Relaxed structures from a DFT study of interstitial O near the interface of Hf0.5Zr0.5O2/SiO2 on Si(001)

They can include metastable forms and reference structures, such as a clean host or a free molecule. Learned potentials proposed many of the starting structures, and made any amorphous part.

A periodic cell (H8Hf34O261Si244Zr32), relaxed in HSE06:
579
Lattice="10.8885 10.8885 0 -10.8885 10.8885 0 1.0861 -0.355 38.0228" pbc="T T T"
O -2.567 8.111 0.217
O -8.036 13.611 0.162
O 2.854 13.612 0.163
O -2.567 18.999 0.221
Si -1.424 9.264 0.27
Si -6.859 14.734 0.296
Si 4.031 14.736 0.297
Si -1.424 20.152 0.273
Si 1.595 1.723 0.424
Si 2.008 7.05 0.382
Si -6.782 9.39 0.435
Si 4.107 9.387 0.436
Si 1.597 12.612 0.425
Si 2.009 17.94 0.382
Si -3.682 6.969 0.503
Si -3.682 17.857 0.506
Si -1.711 3.57 0.625
Si -3.384 12.681 0.587
Si 7.507 12.682 0.586
Si -1.712 14.458 0.626
Si 0.244 8.144 1.552
Si -8.061 10.941 1.629
Si 2.828 10.94 1.629
Si 0.244 19.032 1.553
Si 3.025 5.456 1.725
Si -2.408 10.9 1.721
Si 8.481 10.901 1.722
Si -5.219 13.666 1.669
Si 5.671 13.666 1.667
Si 3.025 16.346 1.724
Si -2.578 5.382 1.808
Si -5.253 8.189 1.75
Si 5.635 8.188 1.753
Si -2.578 16.27 1.811
Si 0.101 2.757 1.859
Si 0.101 13.645 1.859
Si -1.103 6.792 3
Si -9.363 9.531 3.003
Si 1.525 9.531 3.002
Si -6.62 12.265 2.986
Si 4.269 12.265 2.984
Si -1.102 17.68 3.001
Si 1.556 4.155 3.072
Si -6.549 6.799 3.129
Si 4.339 6.798 3.131
Si -3.857 9.567 3.051
Si 7.031 9.568 3.052
Si 1.557 15.044 3.07
Si -1.108 1.29 3.196
Si -3.967 4.106 3.161
Si -1.107 12.178 3.195
Si -3.968 14.994 3.164
Si -2.545 2.706 4.438
Si 0.208 5.486 4.442
Si -7.98 8.188 4.387
Si -2.487 8.161 4.371
Si 2.907 8.188 4.387
Si -5.262 10.911 4.386
Si 5.626 10.913 4.386
Si -7.965 13.625 4.381
Si -2.544 13.593 4.438
Si 2.924 13.626 4.378
Si 0.21 16.373 4.443
Si -2.486 19.05 4.372
Si -5.25 5.465 4.536
Si 5.638 5.465 4.54
Si -10.636 10.833 4.497
Si 0.252 10.832 4.497
Si -1.163 4.09 5.772
Si 4.245 4.079 5.804
Si -3.837 6.833 5.802
Si 1.561 6.844 5.779
Si 7.053 6.834 5.803
Si -6.608 9.54 5.761
Si -1.158 9.494 5.794
Si 4.279 9.543 5.76
Si -3.912 12.248 5.779
Si -9.288 12.258 5.788
Si 1.601 12.258 5.785
Si 6.974 12.252 5.779
Si -1.161 14.977 5.772
Si 4.246 14.969 5.8
Si 1.564 17.731 5.779
Si -1.157 20.383 5.795
Si 0.205 2.726 7.128
Si 2.901 5.47 7.132
Si -5.233 8.187 7.135
Si 5.654 8.191 7.133
Si -2.532 10.881 7.111
Si 8.356 10.886 7.108
Si -5.258 13.614 7.138
Si 0.208 13.613 7.129
Si 5.628 13.618 7.138
Si 2.905 16.358 7.133
Si -2.505 5.447 7.163
Si 0.199 8.156 7.164
Si -7.943 10.903 7.158
Si 2.944 10.906 7.158
Si -2.501 16.334 7.161
Si 0.201 19.043 7.162
Si -1.181 1.361 8.47
Si -3.899 4.081 8.495
Si 1.548 4.114 8.485
Si -6.601 6.807 8.487
Si -1.155 6.807 8.534
Si 4.285 6.81 8.481
Si -9.324 9.526 8.495
Si -3.868 9.543 8.498
Si 1.561 9.531 8.494
Si 7.018 9.55 8.494
Si -1.179 12.246 8.469
Si -6.582 12.264 8.521
Si 4.301 12.27 8.521
Si -3.895 14.968 8.492
Si 1.555 15 8.484
Si -1.15 17.692 8.532
Si 2.939 2.781 9.829
Si 5.637 5.445 9.848
Si 2.941 8.18 9.848
Si 0.159 10.868 9.827
Si 11.047 10.866 9.821
Si -2.546 13.592 9.847
Si 8.337 13.594 9.849
Si 2.939 13.672 9.841
Si -5.25 5.444 9.86
Si 0.196 5.44 9.881
Si -7.945 8.176 9.854
Si -2.531 8.177 9.879
Si 8.358 8.18 9.865
Si -5.202 10.907 9.864
Si 5.684 10.917 9.861
Si 0.206 16.326 9.878
Si 1.549 1.376 11.065
Si 1.542 12.27 11.078
Si -1.218 4.083 11.191
Si -3.91 6.813 11.218
Si 1.571 6.824 11.206
Si 6.974 6.822 11.197
Si -6.541 9.529 11.192
Si 4.341 9.539 11.182
Si -1.204 14.967 11.185
Si 1.577 17.704 11.213
Si 4.301 4.106 11.254
Si -1.192 9.541 11.265
Si 9.695 9.537 11.256
Si -3.867 12.242 11.277
Si 7.016 12.246 11.282
Si 4.305 14.994 11.27
Si 0.155 2.648 12.424
Si -7.935 10.966 12.39
Si 2.953 10.97 12.394
Si 0.156 13.541 12.45
Si -2.557 16.356 12.536
Si -2.563 5.46 12.575
Si 2.949 5.518 12.587
Si -5.214 8.179 12.63
Si 0.21 8.173 12.575
Si 5.669 8.189 12.609
Si -5.227 13.615 12.631
Si 2.955 16.405 12.607
Si 0.206 19.056 12.567
Si 8.318 10.844 12.69
Si -2.564 10.854 12.701
Si 5.669 13.621 12.654
Si 1.514 4.043 13.686
Si -9.232 9.594 13.733
Si 1.651 9.61 13.744
Si 1.523 14.933 13.714
Si -1.167 6.815 13.926
Si -6.619 12.199 13.906
Si 4.27 12.198 13.912
Si 9.769 12.204 13.922
Si -1.18 17.699 13.91
Si -6.641 6.923 14.047
Si 4.232 6.94 14.013
Si -1.129 12.219 13.956
Si -3.886 15.02 13.968
Si 7 15.011 14.031
Si -3.89 9.478 14.146
Si 6.991 9.47 14.141
Si 2.601 2.508 15.03
Si 0.545 0.17 15.148
Si 0.034 5.173 15.057
Si 2.626 13.405 15.061
Si 0.022 16.071 15.055
Si -2.177 2.96 15.19
Si 5.835 5.765 15.241
Si -7.612 8.783 15.208
Si 3.27 8.787 15.212
Si -5.797 10.407 15.216
Si 5.091 10.404 15.218
Si 0.553 11.082 15.171
Si -2.211 13.883 15.19
Si -5.04 5.776 15.322
Si 8.215 7.824 15.456
Si -2.648 7.85 15.467
O 1.547 1.384 15.562
O 1.559 12.292 15.596
O -1.06 4.078 15.658
O -1.079 14.985 15.657
O 7.029 6.748 15.768
O -3.825 6.769 15.766
H 0.822 5.793 16.143
H 0.797 16.711 16.139
O 3.004 3.304 16.382
O 3.086 14.191 16.406
O 8.165 13.084 16.527
O -2.844 13.188 16.526
O 5.047 5.324 16.596
O 0.33 10.268 16.578
H -5.524 10.84 16.616
H 5.372 10.834 16.617
O 0.322 21.145 16.563
O 2.504 8.673 16.689
O 5.117 16.322 16.736
O 2.508 19.565 16.683
O -1.987 18.97 16.933
O -1.975 8.114 16.951
Si 1.304 9.382 17.547
Si 1.295 20.259 17.531
Si 2.529 3.36 17.923
Si 2.597 14.273 17.945
O 6.452 14.444 17.888
O -0.856 5.946 17.994
Si 7.84 13.625 18.016
Si -3.06 13.692 18.05
O -4.405 14.603 18.043
O 1.078 14.88 18.022
O -0.854 16.813 17.994
O 1.019 3.972 18.053
Si 5.21 4.709 18.061
Si 5.306 15.552 18.134
Si -1.093 7.536 18.198
O 0.349 8.267 18.221
Si -1.095 18.404 18.178
O 0.347 19.131 18.189
O -1.701 3.518 18.497
O -1.632 14.363 18.469
O 3.759 4.199 18.584
Si -0.413 4.519 18.637
O -8.267 12.778 18.554
O 2.666 12.805 18.591
O 3.817 15.115 18.63
Si -0.367 15.39 18.616
O -8.93 10.253 18.714
O 1.985 10.275 18.712
O 7.449 12.432 19.007
O -3.461 12.463 18.995
O 5.629 5.81 19.186
O -4.948 5.571 19.316
Si -8.84 11.647 19.538
O -1.854 7.784 19.636
Si 2.079 11.662 19.552
O -1.851 18.68 19.611
O 0.548 1.255 19.921
O 0.575 12.154 19.929
O -4.228 10.139 20.011
O 6.639 10.13 20.017
O -0.175 4.754 20.209
O -0.101 15.617 20.182
Si -3.372 11.508 20.285
Si 7.517 11.48 20.296
O -1.776 11.228 20.481
O 9.107 11.169 20.483
O -3.228 15.548 20.48
Si -4.725 16.248 20.634
Si -4.51 5.229 20.839
O -7.96 11.512 20.88
O 2.946 11.507 20.9
Si -0.512 1.043 21.093
O -3.06 4.596 21.126
Si -0.49 11.956 21.099
Si -1.671 8.03 21.235
Si -1.661 18.916 21.21
Hf -4.883 8.842 21.327
Hf 6.008 8.856 21.357
O -5.652 15.149 21.389
O -4.526 6.708 21.521
O 6.344 6.718 21.471
O 5.292 15.085 21.489
O -0.505 8.993 21.612
O -0.487 19.868 21.596
O 3.232 5.809 21.728
O 7.07 12.136 21.691
O -3.835 12.162 21.675
O 3.275 16.682 21.732
Zr -1.153 4.5 21.84
O -0.852 2.437 21.92
O -6.726 8.273 21.948
O 4.159 8.274 21.946
O -0.791 13.35 21.941
O -3.044 15.391 21.915
Zr -0.964 15.421 21.885
O -3.02 8.604 22.042
O 7.879 8.571 22.025
O -1.509 17.496 22.03
O -1.541 6.628 22.092
O 2.865 3.188 22.209
Si 3.882 4.42 22.237
O 1.56 7.739 22.202
O 2.877 14.067 22.235
O 1.571 18.605 22.209
Si 3.907 15.29 22.259
O 0.133 0.302 22.384
Si 3.023 7.236 22.438
O 0.142 11.199 22.39
Si 3.038 18.108 22.437
O -5.448 10.289 22.623
O 5.414 10.31 22.639
Hf -7.745 11.962 22.796
Hf 3.17 11.952 22.818
O 0.409 4.819 23.183
Zr 0.701 9.267 23.169
O 0.49 15.749 23.215
Zr 0.7 20.14 23.164
O -8.296 10.004 23.311
O 2.603 9.999 23.334
Zr -3.272 17.427 23.283
Zr -3.291 6.671 23.36
Hf -4.292 11.775 23.569
Hf 6.596 11.774 23.59
O -5.997 12.842 23.609
O 4.908 12.853 23.637
O 1.598 1.853 23.754
O 1.625 12.731 23.787
O 3.874 4.632 23.891
O -4.404 5.055 23.876
O 3.866 15.52 23.915
Hf -0.442 1.579 23.988
O -2.019 4.906 23.971
Hf -0.425 12.461 24.005
O 8.421 12.902 24.047
O -1.948 15.746 24.049
O -4.394 15.903 23.971
O 3.348 7.242 24.105
O -4.993 7.642 24.105
O 5.9 7.598 24.051
O -2.447 12.845 24.064
O 3.36 18.127 24.107
Hf 1.86 3.86 24.222
Zr -6.436 9.235 24.178
Zr 4.466 9.21 24.184
Hf 1.899 14.728 24.276
O 0.589 7.86 24.723
O 0.591 18.744 24.733
Zr -0.45 6.055 24.779
O -2.157 7.472 24.833
O -0.224 10.657 24.809
O 10.643 10.665 24.798
Zr -0.449 16.934 24.845
O -2.187 18.283 24.815
O -4.639 10.191 24.945
O 6.264 10.174 24.945
Hf 5.065 5.963 25.067
O -7.167 11.233 25.126
O 3.738 11.238 25.143
Zr -3.341 14.505 25.098
Zr 7.528 14.541 25.075
Hf 5.063 16.849 25.052
O 0.127 3.096 25.306
O 0.146 13.983 25.326
O 1.397 5.507 25.494
O -4.306 12.603 25.568
O 6.599 12.594 25.589
O 1.409 16.39 25.552
Zr -6.34 13.118 25.764
Zr 4.57 13.102 25.802
O 2.715 3.038 25.942
O 2.739 13.919 25.985
O -5.292 14.928 26.04
O 5.61 14.937 25.984
Hf 2.158 7.342 26.072
O -7.167 8.8 26.091
O 3.721 8.786 26.09
Hf 2.172 18.235 26.081
O -4.167 6.293 26.387
O 6.677 6.32 26.429
O 3.758 6.063 26.577
O -2.249 9.777 26.586
O 8.644 9.753 26.576
O 3.786 16.959 26.581
O -1.085 6.022 26.658
O -1.095 16.911 26.703
Hf -2.569 7.601 26.843
Hf 8.303 7.587 26.833
Hf 10.548 10.461 26.845
Zr -4.043 10.657 26.815
Zr 6.857 10.654 26.819
O 1.475 0.802 26.923
O 1.288 9.144 26.942
Hf -0.338 10.462 26.855
O 1.481 11.688 26.94
O 1.282 20.032 26.941
O -2.884 3.768 26.975
Zr -7.85 10.499 26.978
Zr 3.041 10.488 26.978
O -2.886 14.663 26.995
O -0.939 1.489 27.119
O -0.935 12.379 27.131
Hf 0.94 2.739 27.212
Hf 0.941 13.625 27.243
O -6.174 11.82 27.401
O 4.734 11.786 27.417
O -4.346 8.823 27.63
O 6.536 8.835 27.641
Zr -4.374 4.938 27.956
Zr -4.392 15.83 27.973
O 1.893 6.89 28.113
O -0.911 7.942 28.104
O 1.933 17.801 28.128
O -0.923 18.823 28.127
O 7.294 12.041 28.247
O -3.607 12.051 28.237
O -0.485 3.941 28.265
O -0.492 14.829 28.286
O 2.258 3.779 28.388
O 2.255 14.678 28.409
Hf -2.003 13.412 28.473
Hf 8.891 13.413 28.463
O 4.93 14.553 28.504
Zr 3.359 5.495 28.569
O -2.845 6.188 28.607
O -5.977 14.584 28.569
Zr 3.37 16.384 28.57
O -2.869 17.082 28.625
Hf -0.914 5.883 28.819
O -5.663 6.414 28.923
O 5.2 6.428 28.932
O -0.26 10.349 28.943
O 10.625 10.352 28.934
Hf -0.941 16.771 28.854
O -8.115 9.731 28.958
O 2.79 9.716 28.96
Zr 0.834 8.531 29.061
Zr 0.823 19.417 29.059
Zr -5.276 12.793 29.273
Zr 5.623 12.782 29.277
O 0.922 1.884 29.44
O 0.926 12.772 29.444
Hf -5.099 8.348 29.464
Hf 5.787 8.351 29.472
O -3.583 14.362 29.494
O 7.309 14.365 29.484
O -5.475 10.477 29.698
O 5.421 10.485 29.727
O -7.142 12.403 29.972
O 3.748 12.406 29.97
O 0.185 6.955 30.199
O 0.195 17.831 30.207
Hf 2.365 2.977 30.279
O 9.264 12.774 30.348
Hf 2.37 13.864 30.292
O 2.883 5.112 30.45
O -1.623 12.772 30.356
O -3.497 8.228 30.463
O 7.389 8.222 30.471
O 2.93 15.991 30.458
Hf -7.265 10.375 30.594
Hf 3.625 10.377 30.602
Zr 0.008 11.389 30.67
Zr 10.893 11.389 30.662
O -1.325 4.667 30.828
O -1.336 15.564 30.842
O -6.452 8.492 30.977
O 4.436 8.496 30.988
O 0.908 9.373 30.976
O 0.895 20.259 30.972
O -5.03 13.394 31.34
O 5.853 13.412 31.336
Zr -2.962 14.145 31.498
Zr 7.931 14.15 31.49
O 1.976 0.86 31.682
O 1.069 3.689 31.742
O 1.979 11.756 31.686
O 1.066 14.594 31.733
Si -0.292 4.506 32.047
Si -3.159 8.429 32.026
Si 7.728 8.427 32.032
O 3.521 3.394 32.138
Si -0.297 15.403 32.056
O -3.794 4.958 32.175
Hf 0.287 7.873 32.228
O 3.508 14.272 32.16
O -3.801 15.841 32.181
Hf 0.286 18.764 32.232
O 2.415 7.225 32.346
O -1.7 7.871 32.285
O 2.415 18.114 32.344
O -1.701 18.756 32.288
O -3.403 9.976 32.401
O 7.485 9.974 32.405
O -0.992 11.015 32.38
O 9.894 11.02 32.376
Zr 2.527 5.194 32.555
Si -6.051 13.498 32.605
Si 4.839 13.499 32.608
Zr 2.527 16.085 32.556
O 0.358 5.823 32.699
O -3.062 12.614 32.731
O 7.82 12.615 32.719
O 0.356 16.716 32.713
O -7.656 9.853 32.775
O 3.23 9.855 32.781
O -4.359 7.618 32.855
O 6.53 7.616 32.863
Hf -6.809 7.97 33.038
Hf 4.076 7.97 33.044
Si -2.464 11.153 33.024
Si 8.423 11.156 33.019
O -6.621 12.023 32.987
O 4.277 12.018 32.985
O 4.759 16.865 33.048
O 4.756 5.977 33.052
Si -8.128 11.373 33.075
Si 2.766 11.377 33.079
O -1.095 3.607 33.169
Si -4.485 5.969 33.192
Si 6.401 5.967 33.197
O -1.091 14.494 33.174
O -5.456 14.215 33.943
O 5.437 14.215 33.944
O 0.31 8.723 34.022
O 0.309 19.616 34.024
O 1.935 0.789 34.393
O 1.939 11.682 34.395
O 2.451 5.24 34.51
O 2.459 16.13 34.51
O -3.679 5.858 34.603
O -2.622 10.968 34.644
O 8.267 10.975 34.639
O -3.679 16.743 34.607
Si -0.884 3.448 34.825
Si -0.883 14.335 34.831
O 3.433 7.651 34.906
O 3.437 18.541 34.901
O 0.637 2.888 35.177
O 0.639 13.779 35.181
O -1.61 7.469 35.343
O 8.811 13.405 35.347
O -1.608 18.355 35.346
O 3.494 2.538 35.428
O -1.24 4.917 35.385
O -2.073 13.399 35.351
O 3.497 13.429 35.429
O -1.242 15.802 35.391
Si 1.967 1.95 35.534
Si 2.463 6.493 35.533
Si -0.121 8.152 35.456
Si 1.97 12.842 35.537
Si -5.771 13.69 35.468
Si 5.12 13.693 35.47
Si 2.468 17.384 35.531
Si -0.12 19.04 35.457
Si -2.385 6.068 35.572
O -4.674 12.476 35.607
O 6.215 12.477 35.611
Si -2.386 16.955 35.576
Si -3.065 12.146 35.655
Si 7.825 12.149 35.654
O 0.957 7.009 35.828
O 0.961 17.899 35.824
O -0.079 9.23 36.7
O -5.45 14.689 36.717
O 5.44 14.692 36.719
O -0.078 20.117 36.702
O 1.881 1.254 36.995
O 2.887 5.918 36.993
O 1.884 12.144 36.996
O 2.891 16.809 36.991
O -3.011 6.005 37.068
O -3.012 16.894 37.071
H -5.051 9.608 37.247
H 5.838 9.605 37.248
O -2.734 11.694 37.158
O 8.16 11.695 37.156
H -0.149 3.636 37.315
H -0.15 14.526 37.317
O -6.783 7.907 37.989
O 4.106 7.904 37.989
